compound	symmetry	method	net magnetic moment [μB per atom]
tetragonal Cd2 Mg1 Mn3 Te6	#123	SCAN	1.22
trigonal Au1 Co2 In2 Ni1	#156	DFT (PBE)	0.29